Calculations on an O atom (bonded to 2 Si at 1.63 to 1.66 Å with an angle of 130°; 3.4 Å from the defect's centre; 0.8 Å into the amorphous SiO2 from the interface) at a Si dangling bond (backed by three Si) (charge 0; spin moment 1 μB; 0.9 Å into the Si from the interface) in a stack of SiO2/Si(001) stack (structure 3) with r2SCAN ΔSCF on HSE06 geometries (remark: atoms' shifts narrowly missed their lab check; one small model of the interface; the mean of any spin-split line) yield a core-level O 1s binding-energy shift (relative to the mean line inside the amorphous SiO2 without the defect) of -1.12 eV.

Calculations on randomly placed H atoms on N sites in Ta2N (P-3m1) (3.0 per 100 lattice sites, or 9% of the N sites, atoms at rest, averaged over directions) with r2SCAN + Kubo-Greenwood on PBEsol geometries (remark: not checked against measurements) yield a residual resistivity of 37.6 μΩ cm and a residual resistivity per defect concentration of 12 μΩ cm per % of sites.

Calculations on a C atom (bonded to H, N and C; one of 2 alike) of intact adsorbed pyridine on amorphous SiO2 after drying, with 1.4 free OH/nm² and exposed, strained Si centers (coverage 0.69 × 10¹⁴ cm⁻²) with r2SCAN on r2SCAN+rVV10 geometries (remark: one small patch, and a learned potential made the glass; the surface is metastable, as it has a lower form) yield a Bader charge of C (ground state) of 0.41 e.

With transition-state theory on ωB97M(2)//PBE0-D3(BJ), we obtain for the gas-phase reaction ZnH(iBu) → ZnH2 + Me2C=CH2 (remark: not checked against measurements) a log10 of the high-pressure rate constant in s⁻¹ (200 °C) of -6.0, a log10 of the high-pressure rate constant in s⁻¹ (300 °C) of -2.6 and a log10 of the high-pressure rate constant in s⁻¹ (400 °C) of -0.2.